Calculated properties

Compound & Symmetry & Case & Theory & Remark & Result \\
\hline
InGaZnO4 & P2/m & Mn on Ga's site, Ga and Zn ordered in rows, charge +1, spin 3/2, about Cs symmetry, nucleus: Mn with 5 O at 1.78 to 2.02 Å, part of the defect and with the most spin & DD-PBE0 on HSE06 geometries & transition-metal guests' couplings missed their lab check; the orbital term is left out, and may be large & isotropic hyperfine constant a of ⁵⁵Mn -118 MHz; axial hyperfine constant b(⁵⁵Mn) (A∥ = A$_{iso}$ + 2b) -9.66 MHz \\
m-HfO$_2$ & - & point defect $\mathrm{Ir_{i}}$, q = +1 & r²SCAN & - & q$_{Bader}$(O) for one atom 3.4 Å from the defect center -1.36 e; average Bader charge of 2 O atoms 4.2 Å from the defect center -1.34 e \\
bare copper(111) & - & reaction C4H9S* + NH3 → BuSH + NH2* at a full inhibitor layer of butanethiol (bound by BuSH → C4H9S* + ½ H2; 6.1 per nm²), A = 1.48 nm², P = 10 Pa & transition-state theory on optB88-vdW//r2SCAN+rVV10 & r2SCAN+rVV10 missed its lab check on layers' densities and losses; a higher saddle may lie on the way; other bonds change too & log10(net TOF / s⁻¹) at 150 °C, without competing reactions -20.9; log10(net TOF / s⁻¹) at 250 °C, without competing reactions -15.7; log10(net TOF / s⁻¹) at 350 °C, without competing reactions -12.3; log10(net TOF / s⁻¹) at 450 °C, without competing reactions -9.9 \\
one Au atom on free-standing monolayer 1H-MoTe2 with O in place of one Te of the upper face & - & at the transition state for passing through & r2SCAN+rVV10 & - & out-of-plane position relative to the sheet centre plane 2.29 Å; atoms-in-molecules (AIM) charge on Au -0.26 e; μ_Au (Hirshfeld) 0.00 Bohr magnetons; total magnetisation 1 Bohr magnetons; distance of closest approach between Au and Te atoms 2.55 Å; distance of closest approach between Au and Mo atoms 2.64 Å \\
an isolated pair of neutral Fe and Lu atoms & - & lowest electronic state found, relative to the separate atoms & scalar-relativistic CCSD(T) & not checked against measurements & pair potential V(r) at r = 1.1 Å 69.53 eV; pair potential V(r) at r = 1.2 Å 40.83 eV; pair potential V(r) at r = 1.3 Å 23.56 eV \\
reaction RuCp2(g) + 1/3 Si3H8(g) → RuSi(s) + 2 CpH(g) + 1/3 H2(g) & - & - & rev-vdW-DF2 & this method missed its lab check, putting depositions too far uphill & reaction energy without zero-point or thermal corrections -1.41 eV; ΔG$_{rxn}$ (200 °C, each gas at 1 bar) -2.08 eV; ΔG$_{rxn}$ (300 °C, each gas at 1 bar) -2.23 eV; ΔG$_{rxn}$ (400 °C, each gas at 1 bar) -2.38 eV \\
additional ruthenium atom in the amorphous Nb$_2$O$_5$ matrix & - & net charge 0, mean of the cells & r²SCAN & not checked against measurements; a learned potential made the glass & overall barrier to travel 10 Å from the most stable position 2.27 eV \\
amorphous indium gallium oxide with an atomic In:Ga ratio of 3:1 & - & O atom (bonded to 2 In and 1 Ga; 3.54 Å from the defect) at an O vacancy (charge +2; the missing O was bonded to 3 In; nearest metals In at 2.3 Å, In at 2.5 Å, In at 2.6 Å, In at 2.6 Å and Ga at 3.5 Å) & LAK on r2SCAN geometries & such values missed their lab check; a learned potential made the glass & ¹⁷O C_Q -2.48 MHz \\
silicon dangling bond with three silicon back bonds near the interface of HfO$_2$ on SiO$_2$/Si(001) & - & 0.6 Å into the Si from interface 4, the lower (001) face of Si against SiO2, total charge 0, reaction: Si-H → bare Si + H on a nearby anion & RPBE & one path at one site in one model; the same calculation in HSE06 missed its lab check & forward activation energy 2.06 eV \\
gaseous HfF3(NMe2) & - & name: (dimethylamido)trifluorohafnium & ωB97X-D3(BJ) & - & center-to-ligand Hf-F separation 1.923 Å; Hf-N internuclear distance 2.001 Å; smallest F–Hf–F bond angle 108 deg; widest angle at hafnium between two Hf–F bonds 113 deg; F-Hf-N bond angle 108 deg \\
amorphous gallium zinc oxide with an atomic Ga:Zn ratio of 1:5 & - & Zn atom (bonded to 4 O; 3.72 Å from the defect) at interstitial H (charge -1; as a hydroxyl; nearest metals Zn at 2.4 Å, Zn at 2.4 Å, Zn at 2.6 Å, Zn at 2.6 Å and Zn at 2.7 Å) & HSE06 on r2SCAN geometries & such values missed their lab check; a learned potential made the glass; metals trap two of the electrons, and in HSE06 such forms are almost never as stable as charge +1; includes a lasting rearrangement of the glass & ⁶⁷Zn quadrupole coupling constant (C_Q) -13.3 MHz \\
first TS of the aqueous Ge(OH)$_3$-OGeH$_3$ + HF reaction (Ge-O bond breaking, cluster model of GeO$_2$) & - & 3 further explicit waters, etchant at 1 mol/L, associative path; at this point: Ge-F forms and 2 H transfers & B3LYP-D4/C-PCM & - & germanium–oxygen separation along the bond to the leaving group 1.778 Å; magnitude of the imaginary wavenumber 126 cm-1; incipient Ge–F bond length 2.330 Å; angle between the forming bond and the leaving-group bond 83 deg \\